DFT results

- polar orthorhombic (Pca21) HfO2 with Mg on 3.12% of the cation sites and compensating vacancies on 1.56% of the O sites, zero external stress, single Hf31MgO63 SQS cell, lowest-lying free (unconstrained) switching path found, 32-f.u. cell: HSE06 on r²SCAN+rVV10 geometries theoretical band gap (at the transition state) 5.50 eV
- wurtzite AlN alloyed with Yb at 4.17% of the cation sites, zero external stress, single Al46Yb2N48 SQS cell, lowest-lying free (unconstrained) switching path found, 48-f.u. cell: HSE06 on r²SCAN+rVV10 geometries (remark: 4f levels left out) theoretical band gap (at the transition state) 4.88 eV
- monoclinic (P21/c) HfO2 with In on 3.12% of the cation sites and Ta on 3.12% of the cation sites, stress-free, one quasi-random Hf30InTaO64 cell: HSE06 (remark: not checked against measurements) theoretical band gap (counting any defect levels) 5.26 eV
- (001)-oriented rock-salt MgO/BeO superlattice, stacking: 5/1 cation planes, applied stress: none, space group: P21: HSE06 on r²SCAN+rVV10 geometries (remark: not checked against measurements; functionals give different space groups) theoretical band gap 6.41 eV
- polar orthorhombic (Pca21) Hf0.5Zr0.5O2 with Ga on 6.25% of the cation sites and F on 3.12% of the anion sites, stress-free, one quasi-random Hf15Zr15Ga2O62F2 cell, uniform polarization reversal with the polar and spacer layers swapping roles: HSE06 on r²SCAN+rVV10 geometries (remark: another path to the same state is lower) theoretical band gap (at the transition state) 6.18 eV
- polar orthorhombic (Pca21) HfO2 with In on 12.5% of the cation sites and Nb on 12.5% of the cation sites, stress-free, one quasi-random Hf24In4Nb4O64 cell, uniform polarization reversal with the polar and spacer layers swapping roles: HSE06 on r²SCAN+rVV10 geometries theoretical band gap (at the transition state) 4.95 eV
- rock-salt MgO with 3 Be for Mg in 16 formula units, lowest arrangement found, stress-free, space group Cm: HSE06 on r²SCAN+rVV10 geometries (remark: not checked against measurements) theoretical band gap 6.36 eV
- Y/Al co-doped CaTiO3 perovskite (6 Y replacing Ca and 6 Al replacing Ti per 8 f.u.), one quasi-random cell, stress-free, space group Pm: DD-PBE0 on r²SCAN+rVV10 geometries (remark: not checked against measurements) theoretical band gap 5.18 eV
- (31-40)-plane 180° domain wall of wz-ZnO, IDB* structure, kink-kink separation 3.5 cells, kink-mediated wall motion using the existing kinks: HSE06 on r²SCAN+rVV10 geometries (remark: not checked against measurements; small changes of the gap are unreliable) theoretical band gap (of a single domain, on the supercell's k-mesh) 2.52 eV, theoretical band gap (with the walls, on the supercell's k-mesh) 2.53 eV, valence band edge relative to a single domain's 0.03 eV, conduction band edge relative to a single domain's 0.03 eV
- non-polar orthorhombic (Pbcn) HfO2, clamped to the polar phase's (011) plane at +2% biaxial strain, in its own lowest orientation: PBEsol (remark: not checked against measurements) theoretical band gap 4.61 eV
- Sc-substituted m-phase Hf0.5Zr0.5O2 (P21/c) with a Sc cation fraction of 6.25% and a compensating O-vacancy fraction of 1.56%, εxx = εyy = +2% referred to the polar phase's (111) plane, this phase's own lowest-energy orientation, one SQS realization, Hf15Zr15Sc2O63: HSE06 on r²SCAN+rVV10 geometries (remark: not checked against measurements) theoretical band gap (counting any defect levels) 5.15 eV
- anatase-phase TiO2, film orientation: (101), biaxial strain: -2%, SG: C2/m: HSE06 on r²SCAN+rVV10 geometries (remark: not checked against measurements) theoretical band gap 3.71 eV
- polar orthorhombic (Pca21) Hf0.5Zr0.5O2 with La on 6.25% of the cation sites and compensating vacancies on 1.56% of the O sites, εxx = εyy = +1% referred to the polar phase's (111) plane, this phase's own lowest-energy orientation, one SQS realization, Hf15Zr15La2O63: PBEsol (remark: not checked against measurements) theoretical band gap (counting any defect levels) 3.48 eV
- Hf0.25Zr0.75O2, orthorhombic, space group Pbcn (No. 60), zero pressure, one Zr24Hf8O64 SQS: HSE06 on r²SCAN+rVV10 geometries theoretical band gap 6.25 eV
- polar orthorhombic (Pca21) Hf0.5Zr0.5O2 with Sr on 3.12% of the cation sites and compensating vacancies on 1.56% of the O sites, (111) film at +1% biaxial strain, one quasi-random Zr16Hf15SrO63 cell: HSE06 on r²SCAN+rVV10 geometries (remark: not checked against measurements) theoretical band gap (counting any defect levels) 5.15 eV
- Sr+Ti co-substituted GaN in the zinc blende structure (cation site fractions: Sr 8.33%, Ti 8.33%), zero pressure, one Ga40Sr4Ti4N48 SQS: HSE06 on r²SCAN+rVV10 geometries (remark: this method missed its lab check) theoretical band gap (counting any defect levels) 2.53 eV
- Ca4Ti3O10 (No. 14): HSE06 on r²SCAN+rVV10 geometries (remark: the Ruddlesden-Popper cell can't hold tilts that may lower it) theoretical band gap 4.03 eV
- wurtzite GaN alloyed with La at 16.7% of the cation sites, zero pressure, one Ga40La8N48 SQS: HSE06 on r²SCAN+rVV10 geometries (remark: this method missed its lab check) theoretical band gap (counting any defect levels) 2.53 eV
- BaSnO3 perovskite, relaxed to zero stress, I4/mcm symmetry: PBEsol (remark: this method missed its lab check; its symmetry isn't settled) theoretical band gap 0.97 eV
- a 3-layer stack of InSe in AbbA CaaC AccA stacking, sites lettered from the bottom, anions in capitals: rev-vdW-DF2 with spin-orbit coupling (remark: not checked against measurements) theoretical band gap 0.72 eV
- polar orthorhombic (Pca21) Hf0.5Zr0.5O2 with Gd on 6.25% of the cation sites and compensating vacancies on 1.56% of the O sites, (111) film, biaxial strain ε = +2%, one quasi-random cation arrangement in a Hf15Zr15Gd2O63 cell: r2SCAN (remark: not checked against measurements; 4f levels left out) theoretical band gap (counting any defect levels) 3.88 eV
- polar o-HfO2 co-doped on the cation sublattice with Al (6.25%) and Ta (6.25%), (001) film, biaxial strain ε = 0%, one quasi-random cation arrangement in a Hf28Al2Ta2O64 cell: r²SCAN+rVV10 (remark: not checked against measurements) theoretical band gap (counting any defect levels) 4.27 eV
- monoclinic (P21/c) ZrO2 with Si on 6.25% of the cation sites, with the dopants filling adjacent cation planes in turn, normal to the polar phase's b axis, stress-free, Zr30Si2O64 cell: HSE06 (remark: not checked against measurements) theoretical band gap (counting any defect levels) 5.47 eV
- orthorhombic Pca2_1 ZrO2 with Al and Ga on 6.25% and 6.25% of the cation sites and compensating V_O on 3.12% of the O sites, zero stress, one Zr28Al2Ga2O62 SQS supercell, coherent switching, oxygen moving across the cation planes, Pbcm pathway: HSE06 on r²SCAN+rVV10 geometries (remark: the polar phase is strongly distorted; includes an atom's hop to another site) theoretical band gap (at the transition state) 5.12 eV